DFT results

Calculations on the V(Nb)^× defect (14-fold site) in tetragonal Nb3In (space group P4/mmm, no. 123) (Nb-rich limit, 32-atom supercell) with HSE (remark: doubtful: it includes the strain energy of another functional's geometry) yield an E_f of 3.26 eV.